HSE06 predicts that the (010) face of CdZnO2 (cadmium zinc oxide) [Pna2_1] (10.3 Å thick film) has a VBM depth below vacuum of 6.60 eV.
r²SCAN gives Ta8Pb intermetallic [I4/mmm] an atomic volume of 18.7 Å³ per atom.
r2SCAN+rVV10 gives the (11-20) surface of theta-TaN [P-6m2] (4.4 Å film) (remark: doubtful: it includes the strain energy of another functional's geometry) a γ_surf of 3.82 J/m2.
HSE06+D3(BJ) predicts that a neutral W vacancy in NbW2ReSe8 [Imm2] (24-atom cell, from the pure elements) (remark: doubtful: it includes the strain energy of another functional's geometry) has a formation enthalpy of 5.45 eV.
HSE06 predicts that the (001) face of CsHg2GaSe4 (cesium mercury gallium selenide) [I222] (13.7 Å thick film) has a theoretical band-gap energy of 2.53 eV.
HSE06 gives Sr4SiGeO8 [Pc] a formation energy from the elements of -2.89 eV per atom.
HISS predicts that a neutral Rh vacancy in Zr2MoRh [P4/mmm] (32-atom cell) has an average DOS within approximately ±0.4 eV of the Fermi level of 0.640 states/eV per atom.
HSE06 gives a (110) film of Zr8Sn intermetallic (parent-cubic {100} orientation, thickness of about 14 Å, with replacement of the outermost zirconium by scandium) a vacuum work function of 3.33 eV.